Calculated properties

formula & case & functional & remark & initial-state O 1s binding-energy shift (relative to its element's mean in the defect-free film) [eV] & initial-state O 1s binding-energy shift (relative to the same atom without the defect) [eV] \\
\hline
amorphous phase of In-Ga-Zn-O with 1:2:1 cation stoichiometry & O atom (bonded to 2 Ga; 3.51 Å from the defect) at an O vacancy holding two H (charge 0; as two H on metals; the missing O was bonded to 2 In, 1 Ga and 1 Zn; nearest metals Zn at 2.1 Å, In at 2.2 Å, Ga at 2.3 Å, In at 2.4 Å and In at 3.3 Å) & DFT (r2SCAN) & not checked against measurements; a learned potential made the glass; with the core hole its sign may differ & -0.78 & 0.13 \\